1. HoPdGa₂ intermetallic [Cmcm]: r²SCAN 44 component of the elastic stiffness tensor in Voigt notation 64.9 GPa, 55 component of the elastic stiffness tensor in Voigt notation 83.1 GPa, 66 component of the elastic stiffness tensor in Voigt notation 42.3 GPa
2. ordered LaIn₀.₅Ga₀.₅O₃ [P2₁/c]: r²SCAN 44 component of the elastic stiffness tensor in Voigt notation 90.5 GPa, 55 component of the elastic stiffness tensor in Voigt notation 77.0 GPa, 66 component of the elastic stiffness tensor in Voigt notation 67.3 GPa, 15 component of the elastic stiffness tensor in Voigt notation 1.6 GPa, 25 component of the elastic stiffness tensor in Voigt notation 8.2 GPa, 35 component of the elastic stiffness tensor in Voigt notation -12.2 GPa
3. Ba3Ga2 [C2/c]: r²SCAN 44 component of the elastic stiffness tensor in Voigt notation 10.3 GPa, 55 component of the elastic stiffness tensor in Voigt notation 14.1 GPa, 66 component of the elastic stiffness tensor in Voigt notation 11.0 GPa, 15 component of the elastic stiffness tensor in Voigt notation -10.6 GPa, 25 component of the elastic stiffness tensor in Voigt notation 12.1 GPa, 35 component of the elastic stiffness tensor in Voigt notation 2.4 GPa
4. Cu2AsO4 [I41/amd]: r²SCAN 11 component of the elastic stiffness tensor in Voigt notation 275 GPa, 12 component of the elastic stiffness tensor in Voigt notation 166 GPa, 13 component of the elastic stiffness tensor in Voigt notation 65.8 GPa, 33 component of the elastic stiffness tensor in Voigt notation 40.3 GPa, 44 component of the elastic stiffness tensor in Voigt notation 20.5 GPa, 66 component of the elastic stiffness tensor in Voigt notation 36.1 GPa